Calculated properties

- CaBi (C2/m): r2SCAN+rVV10 permittivity at 633 nm (ε1) 14, permittivity at 633 nm (ε2) 15
- BaPd3In2 (P6/mmm): r²SCAN nearest neighbours (Pd–In) 2.74 Å, nearest neighbours (Ba–In) 3.46 Å
- Sc6SnSi2Se3 (C2/m): r²SCAN interband ε2 (3 eV) 9.9, interband ε2 (5 eV) 8.1
- Hf3Zr2Sb2 (C2/m): r²SCAN states at the Fermi level per eV per atom of its element (Hf 5d) 0.94, states at the Fermi level per eV per atom of its element (Zr 4d) 0.92, states at the Fermi level per eV per atom of its element (Sb 5s) 0.010, states at the Fermi level per eV per atom of its element (Sb 5p) 0.089